Calculated properties

Within DFT (r2SCAN), KH3PO3F (space group P21/c) is found to have a mean Bader basin volume (K) of 20.1 Å³, a mean Bader basin volume (H) of 4.2 Å³, a mean Bader basin volume (P) of 3.8 Å³, a mean Bader basin volume (O) of 18.3 Å³ and a mean Bader basin volume (F) of 18.6 Å³.

KLiPaTe$_{3}$ (space group Cmcm) was studied in r2SCAN+rVV10, where its mean Bader basin volume (K) equals 22.8 Å³, its mean Bader basin volume (Li) equals 3.8 Å³, its mean Bader basin volume (Pa) equals 23.5 Å³ and its mean Bader basin volume (Te) equals 49.8 Å³.

Mn$_{3}$PtTe$_{8}$ (space group R$\bar{3}$m) was studied in r2SCAN+rVV10, where its mean Bader basin volume (Mn) equals 12.3 Å³, its mean Bader basin volume (Pt) equals 20.0 Å³ and its mean Bader basin volume (Te) equals 33.4 Å³.

Mn2ZrF8 (space group C2/m) was studied in r2SCAN+U, where its mean Bader basin volume (Mn) equals 10.3 Å³, its mean Bader basin volume (Zr) equals 9.8 Å³ and its mean Bader basin volume (F) equals 14.4 Å³.

Sr$_{2}$Pt$_{4}$Bi$_{3}$Sb (space group P$\bar{4}$m2) was studied in r2SCAN+rVV10, where its mean Bader basin volume (Sr) equals 20.0 Å³, its mean Bader basin volume (Pt) equals 26.8 Å³, its mean Bader basin volume (Bi) equals 25.2 Å³ and its mean Bader basin volume (Sb) equals 25.1 Å³.

Within DFT (r2SCAN), Pt$_{4}$Zn (space group I4/m) is found to have a mean Bader basin volume (Pt) of 16.2 Å³ and a mean Bader basin volume (Zn) of 9.9 Å³.

Within DFT (r2SCAN), La$_{3}$Pd$_{2}$Al$_{4}$ (space group C2/m) is found to have a mean Bader basin volume (La) of 23.0 Å³, a mean Bader basin volume (Pd) of 28.9 Å³ and a mean Bader basin volume (Al) of 21.1 Å³.

Within DFT (r2SCAN), Li$_{2}$AgF$_{6}$ (space group P4$_{2}$/mnm) is found to have a mean Bader basin volume (Li) of 2.9 Å³, a mean Bader basin volume (Ag) of 11.0 Å³ and a mean Bader basin volume (F) of 14.0 Å³.

Within r2SCAN+U+rVV10, MgV8O20 (space group Pm) is found to have a mean Bader basin volume (Mg) of 5.1 Å³, a mean Bader basin volume (V) of 6.9 Å³ and a mean Bader basin volume (O) of 14.5 Å³.

Ca$_{3}$Au$_{4}$Al$_{2}$ (space group C2/m) was studied in DFT (r2SCAN), where its mean Bader basin volume (Ca) equals 13.9 Å³, its mean Bader basin volume (Au) equals 33.8 Å³ and its mean Bader basin volume (Al) equals 11.1 Å³.

Within r2SCAN+U, Mn$_{2}$FeAlO$_{6}$ (space group P1) is found to have a mean Bader basin volume (Mn) of 7.8 Å³, a mean Bader basin volume (Fe) of 7.8 Å³, a mean Bader basin volume (Al) of 3.3 Å³ and a mean Bader basin volume (O) of 11.9 Å³.

Within r2SCAN+rVV10, CH$_{6}$MnN$_{10}$ (space group P2$_{1}$/c) is found to have a mean Bader basin volume (Mn) of 9.6 Å³, a mean Bader basin volume (C) of 10.0 Å³, a mean Bader basin volume (N) of 14.1 Å³ and a mean Bader basin volume (H) of 4.5 Å³.